Formula; Space group; System; Theory; Remark; Result
cubic ordered Sn0.5Ge0.5; F-43m, no. 216; (110)-oriented surface, slab thickness 8.6 Å, H-passivated; LDA; -; ionization energy 4.62 eV
monoclinic ordered WS0.5Se1.5; C2/m, no. 12; -; r2SCAN+D3(BJ); doubtful; electron effective mass 0.50 electron masses
trigonal VTeSe; P3m1, no. 156; nanosheet, 3 layers thick; LDA; doubtful; work function 5.30 eV
WMoS4; Pmmn; -; SevenNet-l3i5+D3(BJ) (machine-learned potential); -; formation energy -0.99 eV per atom
orthorhombic Si3CSn2; Imm2, no. 44; (100)-oriented surface, 11.2 Å thick film; GGA-PBE; doubtful: it includes the strain energy of another functional's geometry; surface energy 0.46 J/m²
orthorhombic Pt3Sc2Si2; Pbam, no. 55; (010)-oriented surface, 4.3 Å thick film; GGA-PBEsol; -; density of states within about 0.2 eV of the Fermi level 0.689 states/eV per atom
Cd3GeS4; R3m; -; r²SCAN; doubtful: it includes the strain energy of another functional's geometry; energy of mixing from GeS and CdS in the R3m structure -10.21 meV/atom
tetragonal SnGeSeTe; P4mm, no. 99; (110)-oriented surface, 8.9 Å thick film; TPSS; doubtful: it includes the strain energy of another functional's geometry; surface energy 0.18 J/m²